DFT results

According to r2SCAN, ScNiCoIn (space group F-43m) (on the lattice of ScIrCoIn) has a N(E) within ~0.2 eV of E_F of 0.365 states/eV per atom, a ⟨v_F⟩ of 5.222 10⁵ m/s, a near-E_F spin polarization of 35.02 % and a maximum site-projected spin moment of 1.456 μB.
According to PBEsol, FeCo2AlC (space group P4/mmm) (+1% biaxial strain in the (100) plane) has a N(E) within ~0.2 eV of E_F of 0.646 states/eV per atom, a near-E_F spin polarization of -28.31 %, a maximum site-projected spin moment of 0.461 μB, an energy relative to the unstrained structure of 3.431 meV per atom and an average of the two in-plane principal stresses (tension taken as positive) of 5.487 GPa.
At the HSE06 level, ordered Ge0.625Sn0.375 (space group No. 115) shows a N(E) within ~0.2 eV of E_F of 0.019 states/eV per atom.
According to PBEsol, Si3C (space group No. 164) (+2% uniaxial deformation along [11-20]) has a N(E) within ~0.2 eV of E_F of 0.198 states/eV per atom, an energy relative to the unstrained structure of 2.280 meV per atom and a uniaxial tensile stress (negative in compression) of 2.792 GPa.
According to LDA, TaGe2 (space group P6422) (on the lattice of TaSi2) (remark: doubtful) has a N(E) within ~0.2 eV of E_F of 0.348 states/eV per atom.
At the LAK level, IrO2 (space group No. 136) shows a N(E) within ~0.2 eV of E_F of 0.485 states/eV per atom.
At the r²SCAN+rVV10 level, LaIrPt (space group Imma) shows a N(E) within ~0.2 eV of E_F of 0.631 states/eV per atom.
According to r²SCAN+SOC, CaMg3La2 (space group No. 123) (lattice parameters set to SrMg3La2 values) has a N(E) within ~0.2 eV of E_F of 0.872 states/eV per atom.
At the LDA level, hcp Zn (unrelaxed symmetry: Cmcm) shows a N(E) within ~0.2 eV of E_F of 0.186 states/eV per atom, a ⟨v_F⟩ of 14.44 10⁵ m/s, a direction-averaged Drude plasma frequency of 9.223 eV, an intraband plasma energy for polarisation parallel to the basal plane of 8.654 eV, an unscreened plasma frequency along c of 10.27 eV and a directionally averaged resistivity–mean free path product of 9.090 10⁻¹⁶ Ω m². Experiment gives it a plasma energy of 10 eV.
According to r²SCAN+rVV10, TiTaRe2Mo4 (space group No. 166) has a N(E) within ~0.2 eV of E_F of 0.401 states/eV per atom.
According to PBEsol, WTaGe2Si2 (space group Cm) has a N(E) within ~0.2 eV of E_F of 0.248 states/eV per atom, a polycrystalline shear modulus in the Voigt-Reuss-Hill approximation of 155.1 GPa, a Young's modulus (Voigt–Reuss–Hill average) of 366.9 GPa, a direction-averaged Drude plasma frequency of 4.270 eV, a directionally averaged resistivity–mean free path product of 17.95 10⁻¹⁶ Ω m² and a ν (Hill average) of 0.183.
According to PBEsol, Hg4SnSe3Te2 (space group No. 160) (remark: doubtful) has a N(E) within ~0.2 eV of E_F of 0.313 states/eV per atom.
According to PBEsol, K3ZnF6 (space group No. 2) (-3% (001) biaxial strain) (remark: doubtful: a missing or small moment may come from starting with too little spin, or none) has a N(E) within ~0.2 eV of E_F of 1.000 states/eV per atom.
At the HSE06 level, Sc2AuAg (space group P4/mmm) shows a N(E) within ~0.2 eV of E_F of 0.546 states/eV per atom and a ⟨v_F⟩ of 6.342 10⁵ m/s.
At the HSE06 level, Ti2IrAl5 (space group No. 21) shows a N(E) within ~0.2 eV of E_F of 0.369 states/eV per atom.
According to MS-PBEl, Sc3InS (space group Pm-3m) has a N(E) within ~0.2 eV of E_F of 0.542 states/eV per atom.